Calculated properties

## TaMo4(0001) surface (R-3m, #166), 4.6 Å film
SCAN results
work function φ: 3.85 eV

## Heusler Co2FeGe (Fm-3m), (110) surface, 6.0 Å film
GGA-PBEsol results
work function φ: 4.85 eV

## Ta2NbIr(110) surface (Fm-3m, #225), 9.0 Å film
DFT-LDA results
work function φ: 4.88 eV

## NiAg, (110) slab, about 8 Å thick, with Cu for the outermost Ag
vdW-DF2 results
work function φ: 4.90 eV